Formula	Space group	Theory	Remark	Alloy formation enthalpy from the Cm parent compounds InGa5TeSe5 and InGa5TeS5 [meV/atom]
InGa5TeSe3S2	Cm	MACE-MPA-0 (machine-learned potential)	doubtful: it includes the strain energy of another functional's geometry	3.093